First-principles data

RPBE ΔSCF on r2SCAN+rVV10 geometries run on clean (100) facet of the cubic polymorph of TaN (distorted structure), surface Ta atom (bonded to 5 N, and to Cl of the adsorbate; 0.7 Å below the adsorbate-free surface's top heavy atom; one of 2 alike) beside intact adsorbed WCl5, coverage 0.65 per nm² (remark: its lab check passed, but had no case like this; the thin slab distorts; the surface is metastable, as it has a lower form; the slab is probably too thin, so it may be 0.4 eV off) finished: core-level Ta 4f7/2 binding-energy shift (relative to the substrate's own line) = -0.03 eV